At the HSE06 level, the (100) surface of MnCaSb2 (P4/nmm, #129) (d_slab = 4.3 Å) (remark: not the ground state; doubtful) shows an electron spin polarization in an energy window around EF of -72.06 %. At the PBEsol level, the point defect Co_Cu[0] in SnCuCoSc (F-43m, #216) (supercell of 32 atoms) shows an electron spin polarization in an energy window around EF of -2.16 %, a net magnetic moment of the simulation cell (spin only) of 1.235 Bohr magnetons and a largest on-site spin moment of 0.473 Bohr magnetons. At the N12 level, a neutral Cu-on-Al antisite in CuAl2O4 (Fd-3m) (28-atom cell) shows an electron spin polarization in an energy window around EF of -39.20 %, a net magnetic moment of the simulation cell (spin only) of 2.135 Bohr magnetons and a largest on-site spin moment of 0.504 Bohr magnetons. At the r2SCAN level, the point defect Br_Cl (6-fold site) in FeLi6Cl8 (Fm-3m, #225) (12.5% Br doping) shows an electron spin polarization in an energy window around EF of -100 %, a net magnetic moment of the simulation cell (spin only) of 4 Bohr magnetons and a largest on-site spin moment of 3.606 Bohr magnetons.